SmPdGa (space group Pnma) was studied in r2SCAN, where its Fermi-surface variation of the superconducting energy gap Δ calculated with r2SCAN equals 25 %, its r2SCAN superconducting coherence length in the clean limit equals 227 nm, its defect-free London length λ_L with the r2SCAN functional equals 73 nm, its twice the first moment of the Eliashberg function α²F(ω) in r2SCAN equals 78 meV² and its logarithmic average phonon frequency ω_log equals 8.8 meV.

Within r2SCAN, the (2-1-12) surface of SrZrTeO6 (space group P312) is found to have a surface energy per unit area of 0.98 J/m2.

TlAg2La3 (space group P-3m1) was studied in r2SCAN, where its calculated energy gap equals 0.00 eV.

orthorhombic bismuth orthotantalate was studied in HSE06+D3, where its formation energy per atom equals -2.27 eV/atom.

Within HSE06, CuBCl4 (space group P-42c) is found to have a calculated energy gap of 5.34 eV.

Within r2SCAN, MgGd3O (space group Pm-3m) is found to have a κ-weighted median phonon MFP (r2SCAN, BTE, 300 K) of 40.5 nm and a τ_4ph⁻¹/τ_tot⁻¹ for heat-carrying modes (r2SCAN-BTE, T = 300 K) of 12.3 %.

Within Boltzmann equation in r²SCAN, Li2MnVP2O8 (space group P21/m) is found to have a fractional contribution of intermode tunnelling to κ_ph at T = 300 K from the phonon Boltzmann equation in r2SCAN of 18.85 % and a mean relative phonon linewidth at 300 K (BTE, r2SCAN) of 6.11 %.

Sr(SeH)I (space group P63mc) was studied in an optimally tuned hybrid (PBE-based), where its tuned SR EXX fraction equals 43.7 % and its spread Ω of the Wannier function used in the optimal tuning equals 2.31 Å².